tetragonal Sr5Pd2In (space group I4/mcm, no. 140); r²SCAN; mean Bader charge (Sr): 1.21 e; mean Bader charge (Pd): -1.74 e; mean Bader charge (In): -2.55 e